Computed values

## cubic CoSbS in P2_13, T = 600 K
r2SCAN results
median mean free path of heat carriers: 36 nm
median speed of heat-carrying phonons: 3.1 km/s
median relaxation time τ of the heat carriers: 11 ps

## orthorhombic DyGaO3 in Pnma, T = 600 K
r2SCAN results
median mean free path of heat carriers: 23 nm
median speed of heat-carrying phonons: 2.9 km/s
median relaxation time τ of the heat carriers: 6.1 ps

## monoclinic Cu2HgGeSeS3 in Cm, T = 300 K
r2SCAN results
median mean free path of heat carriers: 61 nm
median speed of heat-carrying phonons: 1.8 km/s
median relaxation time τ of the heat carriers: 27 ps

## orthorhombic CuMg14AlO16 in Pmmm, T = 600 K
r2SCAN results
median mean free path of heat carriers: 15 nm
median speed of heat-carrying phonons: 5.2 km/s
median relaxation time τ of the heat carriers: 3.2 ps